Calculated properties

* reaction 13/2 [Al(N(CH3)2)3]2(g) + 12 Ti(CH3)Cl3(g) → Ti3Al(s) + 12 Al(N(CH3)2)2(CH3)(g) + 9 TiCl4(g) + 15/2 HN(CH3)2(g) + 15/2 CH3NCH2(g): optB88-vdW//rev-vdW-DF2 (remark: this method missed its lab check, putting depositions too far uphill) electronic contribution to the reaction energy 24.82 eV, ΔrG at 200 °C, pi = 1 bar for every gas 8.58 eV, ΔrG at 300 °C, pi = 1 bar for every gas 5.40 eV, ΔrG at 400 °C, pi = 1 bar for every gas 2.26 eV
* clean TiN (100) facet, reaction Ru(EtCp)2 → C14H17Ru* + H* (by C-H scission, on the surface's metal atoms; Ru(EtCp)2 = bis(ethylcyclopentadienyl)ruthenium) at a full inhibitor layer of pivalic acid (bound by tBuCOOH → C5H9O2* + ½ H2; 3.9 per nm²), simulation cell cross-section 1.78 nm²: r²SCAN+rVV10 (remark: not checked against measurements; from a constrained structure, not a true saddle; the reference layer relaxed to a lower form) apparent barrier (transition state vs. separated reactants) 2.56 eV, ΔETS = ETS(with inhibitor) − ETS(without inhibitor), best site on each surface 2.23 eV
* β-Si3N4(0001) with 6.0 OH and 6.0 NH per nm², C atom (in C6H18HfN3; bonded to 3 H and N; one of 6 alike) of the adsorbed product of the step O-H* + Hf(NMe2)4 → O-Hf(NMe2)3* + HNMe2, coverage 0.67 per nm²: PBEsol ΔSCF on r²SCAN+rVV10 geometries (remark: not checked against measurements; the surface is metastable, as it has a lower form; the product may have lower forms) C 1s binding energy shift relative to C bonded to 3 H and one N in gas-phase TDMAH 0.05 eV
* wurtzite AlN, Ru substitutional on Al (RuAl), most favourable atomic arrangement for each defect charge: DFT-r2SCAN (remark: the spin is unsure; not checked against measurements) E(0/-) - E_VBM 3.04 eV, ∂(ε(0/-1) − E_VBM)/∂P 12 meV/GPa, pressure coefficient of EC − ε(0/-1) 30 meV/GPa
* Pca2₁ HfO2 with Ce on 12.5% of cation sites, the dopants filling neighbouring cation planes one after another along a, Hf28Ce4O64 periodic cell, no epitaxial constraint, relaxed lattice: r²SCAN+rVV10 (remark: not checked against measurements) Hill bulk modulus, BH 214 GPa, GH 110 GPa
* oxygen vacancy with incorporated fluorine near the interface between amorphous HfO2 and the amorphous InGaZn4O7 beneath it, within non-crystalline InGaZn4O7, 2.7 Å from interface no. 1: HISS (remark: one site in one model; not checked against measurements) binding energy of F relative to a free F atom (positive if bound), charge state +1 before and after binding 5.96 eV
* amorphous In-Ga-Zn oxide (In:Ga:Zn = 3:2:1), O atom (bonded to 3 In and 1 Zn at 1.94 to 2.23 Å), defect-free, quenched sample 1: LAK on r²SCAN geometries (remark: such values missed their lab check; a learned potential made the glass) ¹⁷O quadrupole coupling constant (C_Q) 3.11 MHz
* uncovered (111) face of iridium, surface Ir atom (bonded to 9 Ir, and to C of the adsorbate; 0.1 Å above the adsorbate-free surface's top heavy atom) beside intact adsorbed (1,3-cyclohexadiene)(methylcyclopentadienyl)iridium, adsorbate coverage of 0.98 per nm²: RPBE ΔSCF on r²SCAN+rVV10 geometries (remark: its lab check passed, but had no case like this; partly dissociated, with a bond stretched by over 18%) Ir 4f7/2 BE (vs. EF, one-point calibration to experiment) 60.54 eV, Ir 4f7/2 chemical shift referenced to the substrate's own Ir 4f7/2 line -0.27 eV
* surface step CH2CHCCH* + O* → CHCHCCH* + OH* on the (10-15) face of ruthenium: rev-vdW-DF2 d(C–H) at the transition state for the bond being cleaved 1.45 angstrom, H-O separation at the saddle point for the nascent bond 1.21 angstrom, imaginary frequency of the transition state (magnitude, rigid slab) 1351 cm^-1, net charge on the adsorbate at the saddle point (Bader partitioning) -1.52 e, zero-point energy correction to the forward activation energy -0.14 eV
* O vacancy whose neighbors include 2 N in place of 2 O, near the interface of a-Al2O3 on a-In3GaZn2O8, within non-crystalline Al2O3, 0.4 Å from interface no. 1: HISS (remark: one site in one model; a broken-symmetry spin state; the same calculation in HSE06 missed its lab check) (+2/+1) charge transition level above the VBM of amorphous In3GaZn2O8 1.45 eV
* Si(100)-(2×1) surface with every surface dimer terminated by one F per atom, etch step (*Si)2(*SiF)Si• + SF6(g) → (*Si)2(*SiF)SiF + SF5(g) (the dangling bond taking F from SF6), 1.18 nm^2 surface supercell: rev-vdW-DF2//r²SCAN+rVV10 (remark: not checked against measurements; its electronic state is in doubt) energy of reaction from the isolated reactants to the adsorbed products, without desorption -1.74 eV, desorption energy (E_des) of the gas-phase product 0.23 eV
* SrTiO3 (perovskite, 8 f.u. cell, 6 La in place of Sr, 6 Al in place of Ti), single SQS, relaxed to zero stress: DFT (LDA) (remark: not checked against measurements) total energy minus the combined energy of 0.25 SrTiO3 and 0.75 LaAlO3, each in the perovskite structure 37.0 meV per formula unit
* amorphous 3:1:1 indium-gallium-zinc oxide, O atom (bonded to 2 In and 1 Zn; 3.33 Å from the defect) at an O vacancy holding two H (charge +2; as one H on metal and a hydroxyl; the missing O was bonded to 3 In; nearest metals In at 1.8 Å, In at 2.5 Å, In at 2.7 Å, Zn at 3.3 Å and In at 3.5 Å): LAK on r²SCAN geometries (remark: such values missed their lab check; a learned potential made the glass) ¹⁷O quadrupole coupling constant (C_Q) -4.19 MHz
* SiGe (F-43m) with N on 3.7% of the Ge sites (8.7×10²⁰ cm⁻³), ordered alloy, periodic array of neutral dopants, at the undoped r2SCAN lattice, site symmetry 3m, no spin-orbit coupling: LAK on r²SCAN geometries (remark: not checked against measurements; another form is close in energy, and other methods may prefer it) CBM-referenced L-valley energy of the dopant-free host 0.451 eV
* reduced-density amorphous InGaZnO4 (ρ = 5.24 g cm⁻³), O atom (neighbours Ga at 1.82 Å (which has 3 O), Zn at 1.92 Å (4 O), Ga at 1.95 Å (5 O); 2.71 Å from the defect) at interstitial H (charge -1; as H on metal; nearest metals Ga at 1.6 Å, Zn at 1.8 Å, Ga at 3.0 Å, Zn at 3.2 Å and Ga at 3.3 Å): LAK on r²SCAN geometries (remark: such values missed their lab check; a learned potential made the glass; usually not the lowest form at this charge) ¹⁷O quadrupole coupling constant (C_Q) 5.11 MHz, EFG asymmetry parameter η 0.51
* monoclinic HfO2(010) slab contacted on both sides by TiN(001), with a surplus of 3.7 O atoms nm⁻², O atom (bonded to 4 Hf at 2.12 to 2.33 Å; 2.5 Å from the defect's centre; 4.3 Å into the monoclinic HfO2(010) from the electrode's outer plane) at an O vacancy (2.0 Å into the monoclinic HfO2(010) from the electrode's outer plane) in a stack: r²SCAN ΔSCF (remark: atoms' shifts narrowly missed their lab check; one small model of the interface; a lower structure may be missing) O 1s binding energy shift with respect to the same atom without the defect 0.12 eV
* scandium-doped Hf0.5Zr0.5O2 in the polar Pca2_1 phase, Sc on 6.25% of cation sites with compensating V_O on 1.56% of O sites, (001) film, 0% biaxial strain, one Hf15Zr15Sc2O63 SQS, lowest-barrier unconstrained switching path found, 32 f.u.: r²SCAN+rVV10 cell volume per cation at the saddle point 33.58 Å^3, theoretical bandgap energy (at the transition state) 4.11 eV
* Si(GeH3)2F–GeH3 + H2O (aqueous Si–Ge cleavage, SiGe cluster model), associative pathway in pure water, 3 extra explicit H2O: ωB97M-V/SMD//B3LYP-D4 (remark: this method missed its lab check; the change with temperature is unreliable; ωB97M-V's barriers for Ge and SiGe are far above those from measured etch rates) free energy of activation ΔG_act (80 °C, max. rise from reactants or any prior minimum) 90.6 kJ mol⁻¹, common logarithm of the transition-state theory (TST) rate per bond per second in pure water at 80 °C -0.5, free energy of activation ΔG_act (160 °C, max. rise from reactants or any prior minimum) 104.1 kJ mol⁻¹, common logarithm of the transition-state theory (TST) rate per bond per second in pure water at 160 °C 0.4
* gas-phase reaction SnH2Br2 → SnHBr2 + H: ωB97M-V//PBE0-D3(BJ) bond strength as the dissociation enthalpy at T = 298 K 295.3 kJ mol⁻¹, reaction Gibbs free energy at 298 K and 1 bar 259 kJ mol⁻¹, reaction Gibbs free energy at 500 K and 1 bar 233 kJ mol⁻¹, reaction Gibbs free energy at 700 K and 1 bar 207 kJ mol⁻¹
* interstitial O in a stack of amorphous Ta2O5 between TiN(001) electrodes with 5.2 more O per nm², 1.8 Å from the electrode's outer plane at interface 2, 8.6×10¹³ per cm²: DFT-r2SCAN (remark: one site in one model; includes another atom's leaving its site; not checked against measurements) defect formation energy for electrons exchanged with the electrode Fermi level, with respect to O2 molecules -2.92 eV
* HfO2 (Pca21), C on O's site next to a vacancy of O, in its lowest form at each charge: DD-r²SCAN (remark: not checked against measurements) relaxation volume ΔV_rel of the -2 charge state, Fermi energy at the valence band edge 6.2 Å^3, Ω_rel for q = -2 with EF at the conduction-band minimum 2.5 Å^3, strain derivative of the defect formation energy, dE_f/dε, for biaxial tension in the (001) plane, q = -2, EF at the VBM -152 meV/%, dE_f/dε (uniaxial stress ∥ [100], tensile ε > 0, q = -2, EF = E_VBM) 0 meV/%
* reaction Rh(acac)3* → Rh(CH3C(O)CHC(CH2)O)(acac)2* + H* on Rh(111) precovered with 23.5 B per nm², 1.57 nm² cell, acac: acetylacetonate: rev-vdW-DF2 (remark: this method missed its lab check on clean surfaces' barriers; the surface itself rearranges; the layer rearranges into a higher form than its reference, and a lower one may exist; the layer has a lower arrangement that the search missed; the search may have missed a lower arrangement of the layer) Ea,rev (from separately adsorbed products) 3.95 eV
* amorphous In-Ga-Zn oxide (In:Ga:Zn = 2:1:3), O atom (neighbours Zn at 1.97 Å (which has 4 O), In at 2.05 Å (4 O), In at 2.06 Å (5 O); 2.92 Å from the defect) at an O vacancy holding one H (charge 0; as H on metal; the missing O was bonded to 2 In and 1 Zn; nearest metals Zn at 1.8 Å, In at 2.1 Å, In at 2.3 Å, In at 3.4 Å and Zn at 3.4 Å): HSE06 on r²SCAN geometries (remark: not checked against measurements; a learned potential made the glass; it may ionize in a larger cell; this form is never the stable one in HSE06) ¹⁷O isotropic hyperfine coupling constant -34.9 MHz, ¹⁷O HFC tensor principal value of least magnitude -22.0 MHz, ¹⁷O hyperfine coupling Ayy (intermediate-magnitude principal value) -22.7 MHz, ¹⁷O HFC tensor principal value of greatest magnitude -59.9 MHz
* methylated amorphous SiO2 as a model for SiOCH, with 2.8 Si–CH3 nm⁻² and 1.4 OH nm⁻², reaction O-H* + IMe → O* and (IMe·H)* (IMe = 1,3-dimethylimidazol-2-ylidene), 1.45 nm² supercell, gas pressure 10 Pa: transition-state theory on ωB97M-V//r²SCAN+rVV10 (remark: r2SCAN+rVV10 missed its lab check on sticking probabilities; one patch of a glass that a learned potential made; the product can fall back, so it assumes a further step that takes 1 s; the slab may have a lower form) log10 of the net rate per site in s⁻¹ at 150 °C, for this reaction in the absence of competing ones 0.5, log10 of the net rate per site in s⁻¹ at 250 °C, for this reaction in the absence of competing ones -2.1, log10 of the net rate per site in s⁻¹ at 350 °C, for this reaction in the absence of competing ones -3.9, log10 of the net rate per site in s⁻¹ at 450 °C, for this reaction in the absence of competing ones -5.3
* In_Ni defect 2.1 Å beneath the Al/Ni-terminated (110) surface of NiAl: rev-vdW-DF2 (remark: this method missed its lab check on pure metals; metastable, as a structure with a displaced host atom lies over 1 eV lower) In-for-Ni substitutional energy with μ(In) = E(InH3, gas) − (3/2)E(H2, gas) and μ(Ni) = E(FM bulk Ni) per atom 0.54 eV, energy of segregation from the corresponding site 4.2 Å deep to this site (negative if favorable) -0.61 eV
* gaseous AsH2(NEtMe), name: (ethylmethylamino)arsine: B2GP-PLYP-D3(BJ)//ωB97X-D3(BJ) (remark: not checked against measurements; the ion is at best metastable) adiabatic ionization potential 7.62 eV, electron affinity E(optimized neutral) − E(optimized anion) -0.69 eV
* polar orthorhombic (Pca21) HfO2 with Si on 6.25% of the cation sites, with the dopants filling adjacent cation planes in turn, normal to the polar phase's b axis, stress-free, Hf30Si2O64 cell: DFT-r2SCAN (remark: the polar phase is strongly distorted; linear only in small fields) ⟨ε^S⟩, static relative permittivity 26.5, εa at fixed strain (static, long axis) 18.6, strain-clamped static dielectric constant εbb 29.0, κ along the polar axis c (static, fixed strain) 31.8
* non-crystalline In-Ga oxide of metal composition In:Ga = 3:1, In atom (bonded to 6 O; 3.90 Å from the defect) at interstitial H (charge -1; as H on metal; nearest metals Ga at 1.5 Å, Ga at 3.0 Å, In at 3.0 Å, Ga at 3.1 Å and Ga at 3.2 Å): DFT-r2SCAN (remark: such values missed their lab check, which had only other elements; a learned potential made the glass; usually not the lowest form at this charge) ¹¹⁵In quadrupole coupling C_Q (eQV_zz/h) 124 MHz, EFG asymmetry parameter η 0.83
* adsorbed Ta(CH3C(CH2)CH3)Cl4 on the aluminum-terminated (110) surface of Al3Ta: r²SCAN+rVV10//rev-vdW-DF2 (remark: the same calculation in rev-vdW-DF2 missed its lab check; some starts fell apart, so it may be short-lived) formation energy taking Ta(s), CH4(g), HCl(g) and H2(g) as the reference states -1.92 eV
* Mg-Hf co-doped wurtzite GaN with 4.17% Mg and 4.17% Hf on the cation sites, zero stress, single Ga44Mg2Hf2N48 SQS, lowest-energy unconstrained switching path found, 48 f.u. reversed: HSE06 on r²SCAN+rVV10 geometries (remark: not checked against measurements) transition-state energy for polarization switching, relative to the initial polar state 104.7 meV per formula unit
* amorphous Al2O3 film surface with an areal OH density of 7.2/nm², reaction Ti(NMe2)4 → TiC8H24N4(H)* (in which the surface's O-H bond parts, with what it took from the surface in brackets; Ti(NMe2)4 = tetrakis(dimethylamido)titanium), 1.11 nm² supercell, gas pressure 10 Pa: transition-state theory on HSE06-D3(BJ)//r²SCAN+rVV10 (remark: r2SCAN+rVV10 missed its lab check on sticking probabilities; no saddle was found; one patch of a glass that a learned potential made; the product can fall back, so it assumes a further step that takes 1 s; the slab has a lower form) log10 of the net rate per site in s⁻¹ at 150 °C, for this reaction in the absence of competing ones 4.1, log10 of the net rate per site in s⁻¹ at 250 °C, for this reaction in the absence of competing ones 0.5, log10 of the net rate per site in s⁻¹ at 350 °C, for this reaction in the absence of competing ones -2.6, log10 of the net rate per site in s⁻¹ at 450 °C, for this reaction in the absence of competing ones -4.7
* dissociation of adsorbed SiH3N(CH3)2 into adsorbed SiH2N(CH3)2 and H on Mo(321): harmonic transition-state theory on optB88-vdW//rev-vdW-DF2 (remark: the same calculation in rev-vdW-DF2 missed its lab check on barriers; it probably has a faster way to split) log10(kf/s⁻¹) at 200 °C 13.0, log10(kf/s⁻¹) at 300 °C 13.1, log10(kf/s⁻¹) at 400 °C 13.1, log₁₀(k_−1/s⁻¹), reverse step, per site with θ = 1 for each reacting adsorbate, T = 300 °C 5.9, log10 of the reaction probability per gas-surface collision at 300 °C 0.0